Computed values

## CaHfS3 (space group Pnma)
DFT (r2SCAN) results
one-dimensional rms displacement of Ca atoms at 298 K: 0.113 Å
one-dimensional rms displacement of Hf atoms at 298 K: 0.082 Å
one-dimensional rms displacement of S atoms at 298 K: 0.094 Å

## Ba3GeS5 (space group Pnma)
r2SCAN+rVV10 results
one-dimensional rms displacement of Ba atoms at 298 K: 0.111 Å
one-dimensional rms displacement of Ge atoms at 298 K: 0.091 Å
one-dimensional rms displacement of S atoms at 298 K: 0.117 Å